PBEsol ΔSCF on r2SCAN+rVV10 geometries run on clean cubic TaN(100) in a distorted geometry, Cl atom (in Cl4MoO; bonded to Mo) of reacted MoOCl4 (split into Cl4Mo (on N and Ta) and O (on Ta)), surface concentration Γ = 0.65 nm⁻² (remark: not checked against measurements; the thin slab distorts; the surface is metastable, as it has a lower form; the slab is probably too thin, so it may be 0.4 eV off; other products may be lower) finished: core-level Cl 2p3/2 binding-energy shift (relative to Cl bonded to Mo in gaseous MoOCl4, after adding the adsorbate-free surface's work function) = -4.93 eV